In-substituted SiGe (F-43m, 3.7% In occupancy on the Si site, 8.7×10²⁰ cm⁻³), ordered alloy, periodic array of neutral dopants, at the undoped r2SCAN lattice, no spin-orbit coupling by HSE06 on r2SCAN geometries (remark: not checked against measurements) => free-hole-to-acceptor ratio p/NA 1, theoretical undoped host band gap 1.100 eV
SiGe (F-43m) with Ga on 3.12% of the Ge sites (7.3×10²⁰ cm⁻³), ordered alloy, periodic array of neutral dopants, at the undoped r2SCAN lattice, no spin-orbit coupling by HSE06 on r2SCAN geometries (remark: not checked against measurements) => free-hole-to-acceptor ratio p/NA 1, theoretical undoped host band gap 1.091 eV